r2SCAN predicts that the (0001) surface of TaNb2C2 (R-3m) has a workfunction of 4.6 eV.
r2SCAN gives ThHfO4 (C2/c) a volumetric mass density of 9.69 g/cm³, a formation energy ΔEcp relative to the most competing phases of 52 meV atom⁻¹ and a cohesive energy of 7.89 eV per atom.
r2SCAN gives Mg4Zn7O11 (Cc) a volumetric mass density of 4.67 g/cm³, a formation energy ΔEcp relative to the most competing phases of 37 meV atom⁻¹ and a cohesive energy of 4.27 eV per atom.
r2SCAN gives LaPt2Al (P63/mmc) a volumetric mass density of 11.08 g/cm³, a formation energy ΔEcp relative to the most competing phases of 35 meV atom⁻¹, a cohesive energy of 5.92 eV per atom and a density of states at the Fermi level of 0.46 per eV per atom.
r2SCAN predicts that MgCo8Al7 (Pm-3m) has a volumetric mass density of 6.21 g/cm³, a formation energy ΔEcp relative to the most competing phases of 37 meV atom⁻¹, a cohesive energy of 4.48 eV per atom and a density of states at the Fermi level of 0.19 per eV per atom.
r2SCAN gives Co2Ge3 (P-3m1) (remark: the magnetic order is undecided) a maximum magnetic moment on an individual atom of 0.07 μ_B, a magnetisation μ0M of 0.02 T, a magnitude of the spin polarization at the Fermi level of 19 % and an E(lowest non-FM order) − E(FM) of 0.0 meV per magnetic atom.
r2SCAN gives Mo2SiB2 (I-4m2) a rigidity modulus of 169 GPa and a Young modulus of 422 GPa.
r2SCAN predicts that TaVSi (P-62m) has a volumetric mass density of 9.81 g/cm³, a cohesive energy of 6.39 eV per atom and a density of states at the Fermi level of 0.245 per eV per atom.
r2SCAN+rVV10 predicts that CsSc3Te5 (C2/m) has a V/N of 33 Å^3/atom.
PBEsol gives Sc4Ta3C7 (R-3m) a formation energy per atom of -0.7 eV per atom.
r2SCAN+rVV10 gives HfICl2 (Pmmn) a volumetric mass density of 5.01 g/cm³, a formation energy ΔEcp relative to the most competing phases of 35 meV atom⁻¹ and a cohesive energy of 4.36 eV per atom.
r2SCAN predicts that Mo2GeB2 (Pmmn) has a magnetic moment per atom of 0.0 μB/atom.
r2SCAN gives NbGaAl2(001) surface (I-4m2) a surface formation energy of 2.0 J m⁻².
r2SCAN gives fergusonite-type neodymium tantalate (remark: 4f moments left out) a magnetic moment per atom of 0.0 μB/atom.
r2SCAN+rVV10 gives Hg2GeSiAs4 (I-4) a volumetric mass density of 6.81 g/cm³, a formation energy ΔEcp relative to the most competing phases of 43 meV atom⁻¹ and a cohesive energy of 2.84 eV per atom.
r2SCAN gives the point defect V_O⁰ in Hf3SnO2(AsO4)4 (Cm) (O-rich) a formation enthalpy of 2.2 eV.